We ran r²SCAN on WMoO6 (Amm2) and found that its computed VBM–CBM gap is 0.38 eV.